First-principles data

HSE06 gives Hg6S2Te3Se (P1) a ΔH_mix relative to Hg3SSe2 (Cc) and Hg3STe2 (Cc) of 3.370 meV atom⁻¹.